First-principles data

rutile MgF2 [#136], Au substituting for Mg; r2SCAN with HSE06 band edges (remark: spin-orbit coupling matters here, and is left out; less sure for a partly filled d or f shell; an unsure finite-size correction; the carriers may be the host's own; a charge may not be stable; the host's gap may be too narrow; this method missed its lab check); (+1/+2) thermodynamic transition level above the valence band edge: 0.92 eV; (+1/+2) thermodynamic transition level below the conduction band edge: 8.55 eV
ordered Ga0.25Al0.75P [#215], S substituting for P, an ordered alloy; r2SCAN with HSE06 band edges + a hydrogenic model with r2SCAN's band mass (remark: this method missed its lab check); (0/+1) thermodynamic transition level above the valence band edge: 2.16 eV; (0/+1) thermodynamic transition level below the conduction band edge: 0.15 eV